compound  space group  case  functional  remark  Δμ_tot [μB]
In8As7P  F-43m  neutral In vacancy, site 16e at 0.13 0.13 0.13, In-rich  r2SCAN+rVV10  ends as As on In's site beside a vacancy of As  0.8